Calculated properties

Within HSE06-D3(BJ)//r2SCAN+rVV10, the etch step (*Si)GeI3 + HCl(g) → *SiH + GeI3Cl(g) (HCl breaking the last Ge-Si back bond) on Si(111), with one H on each top Si atom (1.15 nm² cell) (remark: not checked against measurements) is found to have an adsorption energy of the reactant in the initial state, negative when bound of -0.28 eV, a ΔE (separated reactants → separated products) of 0.56 eV, a reaction energy from the separated reactants to the adsorbed products, before desorption of 0.12 eV and a desorption energy of the product molecule of 0.44 eV.
The etch step (*O)3Si(CH3) + HF(g) → (*O)3SiF + CH4(g) (HF replacing CH3) on α-cristobalite SiO2(101) with 4.9 Si-CH3 per nm² (1.63 nm² cell) was studied in ωB97M-V//r2SCAN+rVV10 with a CCSD(T) cluster correction (remark: not checked against measurements), where its adsorption energy of the reactant in the initial state, negative when bound equals -0.39 eV, its ΔE (separated reactants → separated products) equals -1.64 eV, its reaction energy from the separated reactants to the adsorbed products, before desorption equals -1.72 eV and its desorption energy of the product molecule equals 0.07 eV.
The reaction Ge2H6(g) + Cl* → GeH3* + GeH3Cl(g) (exchange with a surface group; the two bonds swap partners) at a surface Ge atom next to Si on Cl/Si(001)-(2×1) (surface supercell of 2.36 nm²) was studied in ωB97M-V//r2SCAN+rVV10 (remark: not checked against measurements), where its ΔE_ads before reaction (negative if bound) equals -0.27 eV, its energy of the separated products relative to the separated reactants equals -0.37 eV and its reaction energy from separated reactants to adsorbed products, before desorption equals -0.47 eV.